First-principles data

Crystal & Case & Method & Remark & Result \\
\hline
orthorhombic (Pca2_1) ZrO$_2$(001) ferroelectric capacitor with V-terminated VN(111) electrodes at zero bias & t$_{FE}$ = 8 cation layers, B1-VN strained to the FE lattice, abrupt monodomain model, P vs. cubic fluorite & LDA on r²SCAN+rVV10 geometries & the same calculation in HSE06 missed its lab check; the electrode is strained by up to 5.0% & electron barrier (interface that the polarization points toward) 1.27 eV \\
Mo(110)/a-Al$_2$O$_3$/Mo(110) MIM structure with 6.2 added oxygen atoms per nm² & O atom (bonded to 2 Al at 1.81 to 1.84 Å and 1 Mo at 2.16 Å; 2.7 Å from the defect's centre; 1.9 Å into the amorphous Al2O3 from the electrode's outer plane) at interstitial O (1.1 Å outside the electrode's outer plane) in a stack & PBEsol ΔSCF on r²SCAN geometries & atoms' shifts narrowly missed their lab check; one small model of the interface; the stack has a lower, rebuilt form; the oxide's binding energies are probably too high & core-level O 1s binding energy (from the Fermi level, calibrated to one measured line) 530.63 eV \\